DFT results

formula & system & functional & remark & ²⁷Al isotropic hyperfine coupling constant [MHz] & axial part b of the aluminum-27 hyperfine interaction (A∥ = A$_{iso}$ + 2b) [MHz] \\
\hline
wurtzite aluminium nitride & S$_{\mathrm{N}}$-v$_{\mathrm{N}}$, charge -1, spin 1/2, about C1 symmetry, nucleus: Al with 4 N at 1.86 to 1.90 Å, 6.07 Å from the atom with the most spin & HSE & the isotropic part lacks core polarization & 23.8 & 1.58 \\
corundum (aluminum(III) oxide) & F$_{\mathrm{O}}$-Hf$_{\mathrm{Al}}$, charge -1, spin 1/2, about C1 symmetry, nucleus: Al with 5 O at 1.89 to 2.05 Å, 3.05 Å from the atom with the most spin & HSE & the isotropic part lacks core polarization & -98.5 & -2.92 \\